Q: What does PBE0@PBE give for a 2D sheet of lead selenide in Cmcm (2 monolayers)?
A: The calculated bandgap is 2.20 eV.
Experimentally, bulk PbSe (Fm-3m) has a band gap of 0.27 eV (approximate).